1. reaction [Ge(C2H4NO2)(OH)5]²⁻ + C2H5NO2 ⇌ [Ge(C2H4NO2)2(OH)4]²⁻ + H2O in aqueous solution, ligand, in any protonation state: glycinate: r²SCAN-D4/SMD//B3LYP-D4 with no outer waters (remark: not checked against measurements, and ωB97M-V/SMD's mean absolute error on binding constants is 9.3 log units) log10 equilibrium constant (25 °C) 1.1
2. the aqueous equilibrium [WO2(C2H4NO2)(OH)2]⁻ + C2H5NO2 ⇌ [WO3(C2H4NO2)(C2H5NO2)]⁻ + H2O, ligand, in any protonation state: glycinate: r²SCAN-D4/SMD//B3LYP-D4 with no outer waters (remark: not checked against measurements, and ωB97M-V/SMD's mean absolute error on binding constants is 9.3 log units) log10 equilibrium constant (25 °C) -0.6
3. equilibrium [Ge(OH)5]⁻ + C7H6O3 ⇌ [Ge(C7H4O3)(OH)3]⁻ + 2 H2O in aqueous solution, ligand, in any protonation state: salicylate: LC-ωPBE-D3(BJ)/SMD//B3LYP-D4 with no outer waters (remark: not checked against measurements, and ωB97M-V/SMD's mean absolute error on binding constants is 9.3 log units) log10 equilibrium constant (25 °C) 7.5
4. the aqueous equilibrium [WO3(C6H4O2)(H2O)]²⁻ + C6H6O2 ⇌ [WO2(C6H4O2)2]²⁻ + 2 H2O, ligand, in any protonation state: catecholate: ωB97M-V/SMD//B3LYP-D4 with 12 explicit outer waters (remark: not checked against measurements, and ωB97M-V/SMD's mean absolute error on binding constants is 2.5 log units) log10 equilibrium constant (25 °C) 4.5, standard molar Gibbs energy of reaction at 25 °C -25.6 kJ/mol